We ran RPBE//rev-vdW-DF2 on the cleavage of adsorbed SiH2Cl2 to adsorbed SiHCl2 plus adsorbed H on Ru/Si-terminated CsCl-type RuSi(110) precovered to 3.1 PF3 per nm² (surface cell area 0.97 nm²) (remark: it may split as it lands) and found that its activation barrier from the adsorbed reactant is 0.24 eV.
We ran r2SCAN on a Ga atom (bonded to 4 O at 1.82 to 1.92 Å) (the higher in coupling of 2 such) in amorphous Ga-Zn mixed oxide with a molar Ga-to-Zn ratio of 1:2 (non-defective cell, melt-quench realization 6) (remark: such values missed their lab check; a learned potential made the glass) and found that its quadrupole coupling C_Q of ⁷¹Ga is 14.8 MHz and its field-gradient asymmetry η is 0.71.
We ran DD-PBE0 on interstitial H in amorphous InGaZnO4 (cooling rate of 270 × 10¹² K/s) (E_F at the CBM, referenced to ½H2) (remark: a learned potential made the glass; the activation energy is too high, to judge by measurements) and found that its standard deviation over samples of the lowest formation energy plus long-range migration barrier (charge +1) is 0.17 eV.
We ran RPBE on a sulfur vacancy adjacent to a substitutional carbon impurity at the sulfur site in 2H-WS2 in P6_3/mmc (2H polytype, at the measured lattice, charge -1, Cs but nearly C3v symmetry, local vibrational mode: the highest of 3) and found that its harmonic wavenumber is 760 cm-1.
When an O atom (neighbours Zn at 1.89 Å (which has 3 O), Zn at 1.98 Å (4 O), Zn at 2.13 Å (4 O), Zn at 2.15 Å (4 O); 1.61 Å from the defect) at an O vacancy (charge +2; the missing O was bonded to 4 Zn; nearest metals Zn at 1.9 Å, Zn at 1.9 Å, Zn at 2.1 Å, Zn at 2.3 Å and Zn at 3.4 Å) in amorphous In-Zn mixed oxide with a molar In-to-Zn ratio of 1:5 is calculated with r2SCAN ΔSCF (remark: not checked against measurements; a learned potential made the glass; includes a lasting rearrangement of the glass; without the cell's charged background, about 0.2 eV higher per unit of positive charge), the core-level O 1s binding-energy shift (relative to its element's mean in the defect-free film) is 0.64 eV.
When the recoil ejection of NH3 from the surface of rearranged form of amorphous Si3N4 with NH2 and NH, then modified (added HF: 5.2 per nm²) (kick along the outward normal to the group NH3 as a whole, which has no covalent bonds to the surface and whose N lies 2.21 Å below the highest atom, 1.16 nm² cell at 0 K) is calculated with r2SCAN+rVV10 on r2SCAN geometries (remark: not checked against measurements; a learned potential made the glass), the frozen-atom removal energy (to take neutral NH3 far away with every atom frozen) is 0.62 eV.
We ran optB88-vdW//rev-vdW-DF2 on the reaction Al(CH3CH(CH2)CH3)3* + CuCl* → Al(CH3CH(CH2)CH3)3Cl* + Cu* on Al/Cu-terminated θ-CuAl2(101) (remark: the same calculation in rev-vdW-DF2 missed its lab check; only an estimate, as no saddle converged) and found that its activation barrier from the separately adsorbed reactants is 0.44 eV.
When interstitial O near the interface of amorphous HfO2 on monolayer MoS2 (3.7 Å into the amorphous HfO2 from interface 2, bonded to 1 Hf + 1 O at charge +1, bonded to 3 Hf at charge -2) is calculated with r2SCAN+rVV10 (remark: one site in one model; one charge is only metastable; the glass itself may hold the carrier; the defect moves or rebonds away from this site; its depth differs with its charge; the same calculation in HSE06 missed its lab check), the transition level above valence band of monolayer MoS2 (+1/0) is -0.61 eV.
When an Al atom (in C2H6Al; bonded to 2 C, and to N and Ti of the surface) of the adsorbed product of the step AlMe3 → AlMe2* + Me* on bare TiN(100) surface (0.86 nm⁻² coverage) is calculated with r2SCAN ΔSCF on r2SCAN+rVV10 geometries (remark: its lab check passed, but had no case like this; the program warned about the relaxation's electronic state; its calibration, in a metal, may not carry over; the product may have lower forms), the core-level Al 2p3/2 binding energy (from the Fermi level, calibrated to one measured line) is 72.56 eV.
We ran r2SCAN on an O atom (bonded to 1 In, 1 Ga and 2 Zn at 1.92 to 2.17 Å) in amorphous In-Ga-Zn-O (In:Ga:Zn = 1:3:6) (non-defective cell, melt-quench realization 8) (remark: such values missed their lab check; a learned potential made the glass) and found that its quadrupole coupling C_Q of ¹⁷O is -2.00 MHz and its field-gradient asymmetry η is 0.18.
When a substitutional magnesium impurity at the silicon site adjacent to a substitutional arsenic impurity at the silicon site in 4H-SiC (4H polytype, charge 0, spin 1/2, on the quasi-cubic site of Si and the quasi-cubic site of Si, about C1 symmetry, nucleus: C with 4 Si at 1.88 to 1.90 Å, 2.87 Å from the atom with the most spin, the higher in isotropic coupling's size of 2 such) is calculated with PBEsol on HSE06 geometries, the isotropic ¹³C hyperfine coupling a is 11.3 MHz, the axial ¹³C hyperfine coupling b (A∥ = a + 2b) is 6.15 MHz and the net spin on the atom (in its Voronoi cell) is 0.058 electrons.
When the etch step (*Si)2SiBr2 + HBr(g) → (*Si)SiBr3 + *SiH (HBr breaking the Si-Si back bond; once the site has reacted with 1 Br2) on Si(100)-(2×1), with one Br on each dimer atom (1.18 nm² cell) is calculated with ωB97M-V//r2SCAN+rVV10 (remark: not checked against measurements; includes the strain of a crowded layer; one ligand starts as a bridge to another atom), the adsorption energy before reaction (negative if bound) is -0.21 eV.
When an O atom (bonded to 3 In and 1 Zn; 2.87 Å from the defect) at an O vacancy holding one H (charge -1; as H on metal; the missing O was bonded to 3 In; nearest metals In at 2.1 Å, In at 2.2 Å, In at 2.3 Å, Zn at 3.1 Å and Zn at 3.2 Å) in amorphous In-Zn mixed oxide with a molar In-to-Zn ratio of 1:1 is calculated with r2SCAN (remark: such values missed their lab check; a learned potential made the glass; it may ionize in a larger cell; metals trap two of the electrons, and in HSE06 such forms are almost never as stable as charge +1; the sign means little, as η is near 1), the quadrupole coupling C_Q of ¹⁷O is 2.14 MHz and the field-gradient asymmetry η is 0.90.
We ran rev-vdW-DF2 on an ordered monolayer of the phosphonic acid C7H9O3P (R-PO(OH)2 → RPO3H* + H*, R = benzyl, H* on a surface anion) on alpha-phase Al2O3 with a clean exposed (0001) plane (2.56 molecules/nm², 1 per cell) (remark: this kind of calculation missed its lab check; protons moved, so the layer isn't quite the equation's product; includes a rearrangement of the surface) and found that its monolayer thickness (from the uncoated surface's top atom to the molecules', not counting H) is 7.2 Å.
We ran r2SCAN+rVV10 on the reaction Si2H6(g) + H* → Si2H5* + H2(g) (exchange with a surface group; the molecule's Si atom gives one of its own H atoms to the leaving group, and takes the surface's) at a surface Ge atom on H-covered Ge(110) (1.36 nm² cell) (remark: not checked against measurements) and found that its activation barrier (from the adsorbed state) is 2.10 eV, its transition-state energy (relative to the separated reactants) is 1.88 eV, its reverse barrier (from the adsorbed products) is 2.28 eV and its overall barrier (largest rise from any state to a later one, desorption included) is 2.10 eV.
We ran DLPNO-CCSD(T)/CBS//B3LYP-D4 plus ωB97M-V/SMD solvation on neutral aqueous hydrolysis of Si(OSiH3)(OH)2–OSiH3 (a cluster mimicking SiO2) at the Si–O bond (1 extra explicit H2O, pure water, associative mechanism) (remark: this method missed its lab check) and found that its Gibbs energy of the reactant complex relative to the separated reactants (25 °C) is 15.5 kJ/mol, its Gibbs energy of the first transition state relative to the separated reactants (Si-O forms and 2 H transfers, 25 °C) is 123.1 kJ/mol, its Gibbs energy of the intermediate relative to the separated reactants (adduct, 25 °C) is 83.6 kJ/mol, its Gibbs energy of the second transition state relative to the separated reactants (Si-O breaks, 25 °C) is 84.2 kJ/mol and its Gibbs energy of the product complex relative to the separated reactants (25 °C) is 32.3 kJ/mol.
When NH3 on the Ir(211) surface at a hexafluoroacetylacetonate precoverage of 1.6 nm⁻² (1.82 nm² cell, hfac: hexafluoroacetylacetonate) is calculated with optB88-vdW//rev-vdW-DF2 (remark: the same calculation in rev-vdW-DF2 missed its lab check on clean surfaces; the clean surface's cell may differ in width), the change in adsorption energy from the clean surface (positive if weaker) is -0.39 eV.
We ran RPBE on Cl diffusion along the Σ17 (530)[001] symmetric tilt grain boundary in bcc Mo (remark: the same calculation in r2SCAN missed its lab check) and found that its energy of the substitutional Cl above the most stable state of Cl there is 0.00 eV, its energy of the pair of substitutional Cl and a vacancy on Mo sites above the most stable state of Cl there is 0.59 eV and its energy of the Cl interstitial or interstitialcy above the most stable state of Cl there is 0.23 eV.
When Br on Sb's site in Al2SbAs in P-4m2 (an ordered alloy) is calculated with HSE06 (remark: a further charge may be stable), the highest stable charge is 2 e and the lowest stable charge is 0.00 e.
When osmium diffusion by exchange with a vacancy in HfN in Fm-3m (occupying the N lattice site, associated with a missing N atom) is calculated with PBEsol on r2SCAN geometries (remark: not checked against measurements; activation energies built on it missed their lab check), the migration barrier (in all three dimensions) is 3.22 eV and the top of the highest hop in which the guest moves (above the lowest guest-vacancy pair) is 2.16 eV.
When Ag segregated to the coincidence interface between Mo(110) and N-terminated wurtzite AlN(000-1) (energetically preferred site, 0.84 nm² of interface per solute atom, 6:5 surface cells matched at 19.5°, mismatch strain of 1.4% and -0.6% taken up by AlN) is calculated with r2SCAN (remark: an idealized interface, with no sites tried inside the AlN), the shortest Ag-N distance from the solute is 2.55 Å, the shortest Ag-Mo distance from the solute is 2.71 Å, the shortest Ag-Al distance from the solute is 2.78 Å, the Bader charge of the Ag solute is -0.29 e, the Hirshfeld magnetic moment of the Ag solute is 0.00 μB and the Voronoi volume of the Ag solute is 15.8 Å³.
When the O atom (of those within 4 Å) whose 1s level changes most at an O vacancy holding one H (charge +1) in amorphous In-Ga-Zn-O (In:Ga:Zn = 1:1:4) is calculated with HSE06 on r2SCAN geometries (remark: such values missed their lab check; a learned potential made the glass; some sites include a lasting rearrangement of the glass), the size of the quadrupole coupling C_Q of ¹⁷O (mean over 18 sites) is 3.04 MHz, the size of the quadrupole coupling C_Q of ¹⁷O (lowest of 18 sites) is 1.09 MHz, the size of the quadrupole coupling C_Q of ¹⁷O (highest of 18 sites) is 5.79 MHz, the scatter (1σ) of the size of the quadrupole coupling C_Q of ¹⁷O (over 18 sites) is 1.27 MHz, the size of the quadrupole coupling C_Q of ¹⁷O (mean over the 4 sites where it's bonded to 1 Ga and 3 Zn) is 3.08 MHz and the size of the quadrupole coupling C_Q of ¹⁷O (mean over the 4 sites where it's bonded to 2 In and 2 Zn) is 2.80 MHz.
When the elementary step MoI4* → MoI3* + I* on tetragonal MoSi2(112) (Si termination) with CH3 pre-adsorbed at 6.5 per nm² (surface cell area 1.24 nm²) is calculated with harmonic transition-state theory on RPBE//rev-vdW-DF2 (remark: the layer has a lower arrangement that the search missed; the barrier may be far too high, as the path may not begin at the reactant's lowest pose; the surface itself rearranges; the layer rearranges into a higher form than its reference, and a lower one may exist; close to its periodic image, so may depend on the cell's size; may include a further rebuilding of the surface; getting through the layer probably has a higher barrier; may be too fast, as any rise to the separated fragments isn't counted), the log10 of the reaction probability per collision from the gas (300 °C, if the layer doesn't block it) is -40.5.
We ran DD-PBE0 on HSE06 geometries on a substitutional sulfur impurity at the oxygen site adjacent to a substitutional nitrogen impurity at the oxygen site in low quartz (SiO2) (q = 0, S = 1/2, approximately C1 symmetry) and found that its net spin on all the N atoms is 0.81 electrons, its net spin on all the O atoms is 0.06 electrons, its net spin on all the S atoms is 0.12 electrons and its net spin on all the Si atoms is 0.01 electrons.